Simulation summary

At the HISS level, Nb$_{7}$WCo$_{16}$ (P$\bar{4}$3m, cubic) shows a calculated band gap of 0.00 eV.

At the HSE06 level, WMnFeAl(110) (F$\bar{4}$3m, cubic) (d$_{slab}$ = 4.1 Å) shows a calculated band gap of 0.00 eV.

According to PET-OMAD-S (machine-learned potential), LuInTeSe (Cm, monoclinic) has a shear modulus (Hill average) of 13.32 GPa, a Young's modulus (Hill average) of 34.10 GPa, a highest zone-centre vibration of the computed cell of 153.8 cm⁻¹, a Poisson's ratio (Hill average) of 0.281, a longitudinal speed of sound in a polycrystal of 2.477 km/s and a transverse speed of sound in a polycrystal of 1.368 km/s.

At the LDA level, Ir$_{5}$Rh (Amm2, orthorhombic) shows a density of states within about 0.4 eV of the Fermi level of 1.256 states/eV per atom.

According to vdW-DF2, Ir substituting for Co (site 1 of 2) in Co3C2Se2O10 (C2/m) (1 in 6) has a net spin moment of the cell of 14 μB and a largest spin moment on one atom of 2.499 μB.

According to rMS-RPBEl, a neutral In vacancy (8-fold site) in Y3ScIn4 (P4/mmm) (32-atom cell, from the pure elements) (remark: doubtful: it includes the strain energy of another functional's geometry) has a defect formation energy of 1.38 eV.

At the HSE12s level, Zr$_{2}$CoNi$_{2}$PdGe$_{3}$ (Amm2, orthorhombic) shows a calculated band gap of 0.00 eV.

According to SevenNet-l3i5 (machine-learned potential), Ru$_{2}$NiCu(110) (P4/mmm, tetragonal) (d$_{slab}$ = 9.0 Å) has a surface energy of 2.23 J/m2.

According to N12, the (010) surface of Y6Rh5Cu (Cmmm) (21.5 Å film) has a work function of 3.12 eV.

According to PBEsol, a neutral V$_{Co}$ center (next to 8 Co and 4 Cr) in CrCo$_{3}$ (P4/mmm, tetragonal) (Co-rich case, periodic cell with 32 atoms) has a defect formation energy of 2.23 eV.

At the SCAN level, a Hg$_{Al}$ center (site 4 of 4) in Ag$_{3}$Al$_{4}$ (R3m, rhombohedral) (1 out of 16) shows a density of states within about 0.4 eV of the Fermi level of 0.262 states/eV per atom.

According to r2SCAN+D3(BJ), a 2D slab of Zr$_{2}$VS$_{4}$Te$_{2}$ (Cm, monoclinic) (N = 2 layers) (remark: doubtful) has a work function of 5.71 eV.

According to LDA, the (010) surface of AgSn5 (Cmmm) (7.3 Å film) has a work function of 4.15 eV.

According to r2SCAN, Co$_{2}$NiCu(100) (I$\bar{4}$m2, tetragonal) (d$_{slab}$ = 7.0 Å) has a density of states within about 0.2 eV of the Fermi level of 0.743 states/eV per atom, a spin polarisation near the Fermi level of -70.60 % and a largest spin moment on one atom of 1.984 μB.

At the vdW-DF-cx level, Ba$_{5}$Ca(110) (P4/mmm, tetragonal) (d$_{slab}$ = 10.3 Å) shows a density of states within about 0.2 eV of the Fermi level of 0.817 states/eV per atom.

At the GAM level, Y3SnTe2 (C2/c) shows a density of states within about 0.4 eV of the Fermi level of 0.339 states/eV per atom.

At the r2SCAN+rVV10 level, a Sb$_{Ge}$ center in L12 Fe$_{3}$Ge (1 out of 8) shows a density of states within about 0.4 eV of the Fermi level of 0.453 states/eV per atom, a spin polarisation near the Fermi level of -11.07 % and a largest spin moment on one atom of 2.744 μB.

According to r2SCAN+D3(BJ)-ATM, a neutral V$_{Ba}$ center (next to 2 Pt and 1 Rh) in Ba$_{8}$RhPt$_{3}$ (R$\bar{3}$m, rhombohedral) (calculated in a cell of 24 atoms) has a density of states within about 0.4 eV of the Fermi level of 0.613 states/eV per atom.

At the r2SCAN level, a neutral Mo$_{Hf}$ center in Ba$_{2}$HfMoO$_{6}$ (Fm$\bar{3}$m, cubic) (calculated in a cell of 40 atoms) (remark: doubtful) shows a mean outward shift of the defect site's first shell of neighbours of -0.049 Å and a largest shift of a host atom of 0.049 Å.

At the PBEsol level, Fe substituting for Ti in L12 TiPt3 (Pm-3m) (1 in 8) shows a spin polarisation near the Fermi level of -22.60 %, a net spin moment of the cell of 4.521 μB and a largest spin moment on one atom of 3.362 μB.

According to MS-PBEl, a neutral Ir$_{Hf}$ center in HfIr$_{2}$In (I4/mmm, tetragonal) (32-site supercell, all Δμ = 0 relative to the elemental phases) (remark: doubtful: it includes the strain energy of another functional's geometry) has a defect formation energy of 3.51 eV.

According to HSE06, the (10-10) surface of CaPd4Ga2Al (R-3m) (3.7 Å film) (remark: doubtful: it includes the strain energy of another functional's geometry) has a surface energy of 1.20 J/m2.

At the r2SCAN level, the (100) surface of Ca2MgRh2 (P4/mbm) (6.9 Å film) shows a mean distance to the nearest neighbour of 2.688 Å, a distance between the film's outermost nuclei of 6.083 Å and a shortest distance between two atoms of 2.510 Å.

According to HSE06, Ga$_{3}$AlBAs$_{5}$ (Cm, monoclinic) has an energy of formation of -0.33 eV/atom.